Computed values

AlAgKF6 [C2] | r²SCAN | enthalpy of formation -2.83 eV per atom
MnZn2CuS4 [I-42m] | r²SCAN | average net Bader charge per Cu atom 0.63 e | average net Bader charge per Zn atom 0.95 e | average net Bader charge per Mn atom 1.25 e | average net Bader charge per S atom -0.95 e
Rb4KHg3F12 [Im-3m] | HSE06 | magnitude of the largest Hg magnetic moment within atomic spheres 0.12 Bohr magnetons
InSe2H [Cc] | r2SCAN+rVV10 | indium 5s occupation number per atom 1.0 | centroid of the occupied In 5s PDOS (E_VBM = 0) -6.13 eV | indium 5p occupation number per atom 1.6 | hydrogen 1s occupation number per atom 0.6 | centroid of the occupied H 1s PDOS (E_VBM = 0) -4.54 eV | selenium 4p occupation number per atom 4.5